Calculated properties

1. TiSi$_2$O$_6$ (C2, #5): r2SCAN (remark: doubtful: two programs disagree under PBEsol) isotropic Poisson ratio (VRH) 0.098
2. Ba2Lu2O5 (P4/mmm): HSE06 calculated energy gap 3.4 eV
3. Y$_2$C$_3$N$_6$ (C2/m, #12): r2SCAN lattice parameter a 14.29 Å, lattice parameter b 3.775 Å, cell parameter along the c axis 5.224 Å, D$_{calc}$ 3.529 g/cm^3, average nearest-neighbor distance 1.426 Å, ∠(a, c) of the conventional cell 95.91 °
4. ZnNi$_7$ (Fm-3m, #225): HSE06 magnetization M 0.6 μB per atom
5. Ga$_3$Rh (Pm-3m, #221): r2SCAN (remark: doubtful) Fermi-surface average of v$_F$ 4.400 10⁵ m/s
6. Pt5Ni (P4/mmm): OFR2 E$_f$ 0.0 eV per atom
7. AlInTe$_3$ (Cc, #9): r2SCAN (remark: doubtful) direction-averaged hole mass m$_h$ (harmonic mean) 0.453 m_0
8. Cu2InGaO4 (C2/m): r2SCAN electron effective mass m* 0.48 m_0